monoclinic Sr$_2$AlInSn$_3$ (#8) (1:1 superlattice) was studied in GGA-PBEsol, where its formation energy equals -0.43 eV per atom.

SnPbBiSbO4Cl2 (Cm) (2 + 2 superlattice) was studied in LDA (remark: doubtful: it includes the strain energy of another functional's geometry), where its formation energy equals -1.51 eV per atom.